Na2ZrSe3 (space group C2/m), temperature: 300 K / DFT-r2SCAN / phonon frequency at which cumulative κ_lat reaches 50% of the total: 44 1/cm / phonon frequency at which cumulative κ_lat reaches 90% of the total: 109 1/cm
BaAu2Te2 (space group I41/amd) / HSE06 + SOC / 900 K conductivity-to-relaxation-time ratio (undoped): 0.00022 ×10¹⁸ per Ω m s
ScCl3 (space group R-3) / r²SCAN+rVV10 / d_NN(Sc–Cl): 2.49 Å
BaCaAl4O8 (space group P-31m), holes / r²SCAN + SOC / thermoelectric power (TEP) at 900 K with doping of 1e+18 per cubic centimetre: 847 μV K⁻¹ / thermoelectric power (TEP) at 900 K with doping of 1e+19 per cubic centimetre: 649 μV K⁻¹ / thermoelectric power (TEP) at 900 K with doping of 1e+20 per cubic centimetre: 450 μV K⁻¹ / thermoelectric power (TEP) at 900 K with doping of 1e+21 per cubic centimetre: 253 μV K⁻¹